First-principles data

DFT (PBEsol) predicts that Hf-substituted perovskite CaTiO3 (2 Hf on Ti sites per 8 formula units) (single SQS cell clamped at its stress-free shape and volume, P21 space group, pseudocubic setting with a ≤ b ≤ c, one domain, T = 0 K) (remark: the same calculation in r2SCAN+rVV10 missed its lab check; r2SCAN+rVV10 overestimates undoped CaTiO3's permittivity) has a large-signal permittivity along a over ±1 MV/cm of 130, a polarization change ΔP along a under an applied field of 1 MV/cm of 11.39 μC/cm² and a capacitive energy density at an a-axis electric field of 1 MV/cm of 3.30 J/cm³.
r2SCAN+rVV10 gives a shorted capacitor of polar (Pca21) HfO2 (001) between V-ended VN(111) electrodes (8 cation planes thick, rock-salt VN strained to fit the film, abrupt single-domain model, polarization counted from cubic fluorite) (remark: not checked against measurements) a normalized out-of-plane polarization P/P_bulk in the middle of the film of 107 %.
RPBE-D3//r2SCAN+rVV10 gives RuCp2 adsorbed on hydroxylated anatase TiO2(001), with 4.7 terminal OH per nm² (molecular adsorption, coverage 0.78 nm⁻²) (remark: not checked against measurements; the real surface's reconstruction is left out) an adsorption energy (negative if bound) of -0.83 eV.
B2GP-PLYP-D3(BJ)//ωB97X-D3(BJ) predicts that the gas-phase dissociation PMe2(OtBu) → PMe(OtBu) + CH3 (remark: not checked against measurements) has an energy required to break the bond at T = 0 K of 2.94 eV.